Formula, System, Theory, Remark, Result
α-cristobalite SiO2(101) with 4.9 single silanols per nm², "O atom (in CHNO; bonded to C; accepting 2 H bonds from O) of reacted HNCO (turned into CH2NO2 (with OH from the slab, on Si)), coverage 0.61 per nm²", PBEsol ΔSCF on r²SCAN+rVV10 geometries, "its lab check passed, but had no case like this; other products may be lower", "O 1s binding energy (referenced to the vacuum level of the adsorbate-free surface, calibrated to one measured line) 537.88 eV; XPS chemical shift of O 1s from the substrate component -0.06 eV"
amorphous Al2O3 between W(110) electrodes, mean line of the regular O atoms 3 to 5.5 Å from the metal in the amorphous Al2O3 in a stack, r²SCAN ΔSCF, "one small model of the interface; the stack has a lower, rebuilt form; the oxide's binding energies are probably too high", "oxygen 1s photoelectron binding energy E_b below the Fermi level, calibrated to one experimental reference line 532.00 eV"
hydroxylated α-Al2O3 (0001) facet with bridge-bonded OH at a surface concentration of 15.3/nm², "surface O atom (bonded to 2 Al, and to Si of the adsorbate; accepting an H bond from O; 0.1 Å above the adsorbate-free surface's top heavy atom) beside the adsorbed product of the step O-H* + SiH2(NHtBu)2 → O-SiH2(NHtBu)* + tBuNH2, 0.73 nm⁻² coverage", PBEsol ΔSCF on r²SCAN+rVV10 geometries, "its lab check passed, but had no case like this; the product may have lower forms", "O 1s binding energy (referenced to the vacuum level of the adsorbate-free surface, calibrated to one measured line) 535.23 eV; XPS chemical shift of O 1s from the substrate component 0.89 eV"
bare InP (110) substrate, "O atom (bonded to H and C, and to In of the surface) of intact adsorbed MeOH, 0.68 nm⁻² coverage", PBEsol ΔSCF on r²SCAN+rVV10 geometries, "its lab check passed, but had no case like this", "O 1s binding energy (referenced to the vacuum level of the adsorbate-free surface, calibrated to one measured line) 538.24 eV"
Ru(0001) slab with an ordered (2×2) overlayer of O adatoms in threefold hcp positions (¼ monolayer), "surface O atom (bonded to 2 Ru, and to C of the adsorbate; 0.5 Å above the adsorbate-free surface's top heavy atom) beside intact adsorbed hexafluorobutadiene, 0.99 nm⁻² coverage", PBEsol ΔSCF on r²SCAN+rVV10 geometries, "its lab check passed, but had no case like this; at best metastable, as a reacted form is lower; a bond of the surface opens", "binding energy of the O 1s photoemission line (zero at the Fermi level, calibrated using one measured line) 531.37 eV"
"Ir(111), with a quarter layer of O in fcc hollows (2×2)", "O atom (in CO; bonded to C) of reacted CoCp(CO)2 (split into C6H5CoO (on Ir) and CO (on Ir)), coverage 0.98 per nm²", PBEsol ΔSCF on r²SCAN+rVV10 geometries, "its lab check passed, but had no case like this; other products may be lower", "binding energy of the O 1s photoemission line (zero at the Fermi level, calibrated using one measured line) 532.29 eV"
"HfO2 (amorphous, 6.7 surface OH per nm²)", "O atom (bonded to C and Hf; accepting an H bond from O) of intact adsorbed Hf(OMe)4, 0.84 nm⁻² coverage", HSE06 ΔSCF on r²SCAN+rVV10 geometries, "its lab check passed, but had no case like this; one small patch, and a learned potential made the glass", "O 1s binding energy (referenced to the vacuum level of the adsorbate-free surface, calibrated to one measured line) 535.90 eV; XPS chemical shift of O 1s from the substrate component 1.55 eV"
"hydroxylated β-Ga2O3(010) (5.8 terminal OH/nm², 5.8 bridging OH/nm²)", "O atom (in ClMoO2; bonded to Mo, and to Ga of the surface; accepting an H bond from O) of the adsorbed product of the step O-H* + MoO2Cl2 → O-MoO2Cl* + HCl, 0.73 nm⁻² coverage", r²SCAN ΔSCF on r²SCAN+rVV10 geometries, "its lab check passed, but had no case like this; the product may have lower forms", "O 1s binding energy (referenced to the vacuum level of the adsorbate-free surface, calibrated to one measured line) 536.21 eV; XPS chemical shift of O 1s from the substrate component 0.47 eV; initial-state contribution to the substrate-referenced oxygen 1s binding-energy shift 1.01 eV; final-state term of ΔE_B(O 1s) relative to the substrate peak -0.54 eV"
"Mo(110), with half a layer of O in threefold hollows (2×1)", "surface O atom (bonded to 3 Mo, and to Si of the adsorbate; 0.3 Å above the adsorbate-free surface's top heavy atom) beside reacted SiH3(NMe2) (split into C2H8NSi (on Mo and O) and H (on Mo)), coverage 0.89 per nm²", r²SCAN ΔSCF on r²SCAN+rVV10 geometries, "its lab check passed, but had no case like this; other products may be lower", "binding energy of the O 1s photoemission line (zero at the Fermi level, calibrated using one measured line) 531.76 eV"
bare TiN (100) substrate, "O atom (in CHO2; bonded to C, and to Ti of the surface; one of 2 alike) of reacted HCOOH (split into CHO2 (on Ti) and H (on N)), 0.86 nm⁻² coverage", r²SCAN ΔSCF on r²SCAN+rVV10 geometries, "its lab check passed, but had no case like this; other products may be lower", "binding energy of the O 1s photoemission line (zero at the Fermi level, calibrated using one measured line) 532.24 eV"
bare Si(100) p(2×2) surface with tilted dimers, "O atom (bonded to N, and to Si of the surface) of intact adsorbed Co(CO)3(NO), 0.85 nm⁻² coverage", r²SCAN ΔSCF on r²SCAN+rVV10 geometries, "its lab check passed, but had no case like this; less sure, as electrons probably drifted into a level that the hole pulls down", "O 1s binding energy (referenced to the vacuum level of the adsorbate-free surface, calibrated to one measured line) 536.37 eV"
"hydroxylated m-ZrO2(-111) with 2.3 terminal OH, 2.3 bridging OH and 2.3 H2O per nm²", surface O atom (bonded to H and 2 Zr; donating an H bond to O; 1.0 Å below the surface's top heavy atom; one of 3 alike), HSE06 ΔSCF on r²SCAN+rVV10 geometries, "its lab check passed, but had no case like this", O 1s core-electron binding energy (CEBE) relative to vacuum after calibration to a single measured line 536.12 eV; XPS chemical shift of O 1s from the substrate component 1.62 eV
"metal–insulator–metal stack of o-Hf0.5Zr0.5O2 and two W(001) contacts, enriched in oxygen by 6.0 atoms per nm²", "O atom (bonded to 1 Al at 1.80 Å, 1 W at 2.01 Å and 1 Zr at 2.20 Å; bonded to the added Al; 1.9 Å into the orthorhombic Hf0.5Zr0.5O2 from the electrode's outer plane that the polarization points towards) at Al on Zr's site (3.1 Å into the orthorhombic Hf0.5Zr0.5O2 from the electrode's outer plane that the polarization points towards) in a stack", LAK ΔSCF on r²SCAN geometries, "atoms' shifts narrowly missed their lab check; one small model of the interface; the stack has a lower, rebuilt form; the oxide's binding energies are probably too high", "oxygen 1s photoelectron binding energy E_b below the Fermi level, calibrated to one experimental reference line 530.15 eV"
amorphous HfO2 between Ti3AlC(001) electrodes, O atom (bonded to 1 Al at 1.85 Å and 2 Hf at 2.03 to 2.73 Å; 2.0 Å into the amorphous HfO2 from the electrode's outer plane) in a stack, r²SCAN ΔSCF, atoms' shifts narrowly missed their lab check; one small model of the interface; the stack's own moments are left out; the oxide's binding energies are probably too high, "oxygen 1s photoelectron binding energy E_b below the Fermi level, calibrated to one experimental reference line 530.21 eV"
"hydroxylated anatase TiO2(001), with 4.7 terminal OH per nm²", "surface O atom (bonded to Ti, and to Ti of the adsorbate; 0.2 Å below the adsorbate-free surface's top heavy atom) beside the adsorbed product of the step O-H* + Ti(OiPr)4 → O-Ti(OiPr)3* + iPrOH, coverage 0.78 per nm²", HSE06 ΔSCF on r²SCAN+rVV10 geometries, "its lab check passed, but had no case like this; the real surface's full reconstruction is left out; the product may have lower forms", "O 1s binding energy (referenced to the vacuum level of the adsorbate-free surface, calibrated to one measured line) 535.29 eV; XPS chemical shift of O 1s from the substrate component -0.46 eV"
"AlN(10-10), with one NH2 on each top Al and one H on each top N", "O atom (in ClMoO2; bonded to Mo; accepting an H bond from N; one of 2 alike) of the adsorbed product of the step N-H* + MoO2Cl2 → N-MoO2Cl* + HCl, coverage 1.08 per nm²", HSE06 ΔSCF on r²SCAN+rVV10 geometries, "its lab check passed, but had no case like this; the product may have lower forms", "O 1s binding energy (referenced to the vacuum level of the adsorbate-free surface, calibrated to one measured line) 534.32 eV"